Simulation summary

At the G0W0 from r2SCAN level, Sr6Y2Al4O15 (C2) shows a calculated direct–fundamental quasiparticle gap difference (G₀W₀, electron–hole interaction neglected) of 0.16 eV.
At the G0W0 from r2SCAN level, BaBS3 (P21/c) shows a calculated direct–fundamental quasiparticle gap difference (G₀W₀, electron–hole interaction neglected) of 0.10 eV.
According to G0W0 from r2SCAN, LiYS2 (R-3m) has a calculated direct–fundamental quasiparticle gap difference (G₀W₀, electron–hole interaction neglected) of 1.08 eV.
At the G0W0 from r2SCAN level, MgZn2S3 (Cmc21) shows a calculated direct–fundamental quasiparticle gap difference (G₀W₀, electron–hole interaction neglected) of 0.00 eV.
At the G0W0 from r2SCAN level, Na2SeO4 (P21/c) shows a calculated direct–fundamental quasiparticle gap difference (G₀W₀, electron–hole interaction neglected) of 0.10 eV.
According to G0W0 from r2SCAN, CuAu-I ordered InGaAs2 (P-4m2) has a calculated direct–fundamental quasiparticle gap difference (G₀W₀, electron–hole interaction neglected) of 0.00 eV.
According to G0W0 from r2SCAN, ScInTe3 (R3m) has a calculated direct–fundamental quasiparticle gap difference (G₀W₀, electron–hole interaction neglected) of 0.11 eV.
At the G0W0 from r2SCAN level, Ba2AuTaO6 (P21/m) shows a calculated direct–fundamental quasiparticle gap difference (G₀W₀, electron–hole interaction neglected) of 0.00 eV.
At the G0W0 from r2SCAN level, YInN2 (Pmma) shows a calculated direct–fundamental quasiparticle gap difference (G₀W₀, electron–hole interaction neglected) of 0.05 eV.
According to G0W0 from r2SCAN, ScAsO3 (Pnma) has a calculated direct–fundamental quasiparticle gap difference (G₀W₀, electron–hole interaction neglected) of 0.46 eV.
At the G0W0 from r2SCAN level, Y3GaO6 (Cmc21) shows a calculated direct–fundamental quasiparticle gap difference (G₀W₀, electron–hole interaction neglected) of 0.16 eV.
According to G0W0 from r2SCAN, SrAlSiN3 (P21) has a calculated direct–fundamental quasiparticle gap difference (G₀W₀, electron–hole interaction neglected) of 0.07 eV.
At the G0W0 from r2SCAN level, β-Al2TiO5 (Cmcm) shows a calculated direct–fundamental quasiparticle gap difference (G₀W₀, electron–hole interaction neglected) of 0.23 eV.
At the G0W0 from r2SCAN level, pyrite-type ZnSe2 (Pa-3) shows a calculated direct–fundamental quasiparticle gap difference (G₀W₀, electron–hole interaction neglected) of 0.31 eV.
At the G0W0 from r2SCAN level, Mg2ZnS3 (Cmc21) shows a calculated direct–fundamental quasiparticle gap difference (G₀W₀, electron–hole interaction neglected) of 0.00 eV.
At the G0W0 from r2SCAN level, BaB4S7 (Pmn21) shows a calculated direct–fundamental quasiparticle gap difference (G₀W₀, electron–hole interaction neglected) of 0.00 eV.
At the G0W0 from r2SCAN level, Zn2PN3 (Cmc21) shows a calculated direct–fundamental quasiparticle gap difference (G₀W₀, electron–hole interaction neglected) of 0.84 eV.
According to G0W0 from r2SCAN, BaTeO3 (P21/m) has a calculated direct–fundamental quasiparticle gap difference (G₀W₀, electron–hole interaction neglected) of 0.00 eV.
At the G0W0 from r2SCAN level, Tl2SnO3 (Pnma) shows a calculated direct–fundamental quasiparticle gap difference (G₀W₀, electron–hole interaction neglected) of 0.31 eV.
At the G0W0 from r2SCAN level, SiPN3 (Cc) shows a calculated direct–fundamental quasiparticle gap difference (G₀W₀, electron–hole interaction neglected) of 0.08 eV.
At the G0W0 from r2SCAN level, In2GeS (I-42d) shows a calculated direct–fundamental quasiparticle gap difference (G₀W₀, electron–hole interaction neglected) of 0.00 eV.
At the G0W0 from r2SCAN level, Ca3CdTe4 (P-43m) shows a calculated direct–fundamental quasiparticle gap difference (G₀W₀, electron–hole interaction neglected) of 0.00 eV.